* Sc₂Co₇NiAl₂ intermetallic in Cmm2, No. 35, close pair: optPBE-vdW (remark: doubtful: it includes the strain energy of another functional's geometry) defect–defect interaction energy (negative if attractive) -0.033 eV
* La₂Ir₅Ni₅ intermetallic in Pmmm, No. 47, Co replacing Ir (Co(Ir)) (next to 4 Ir and 4 Ni), 1 in 10: PBEsol energy of substitution 0.61 eV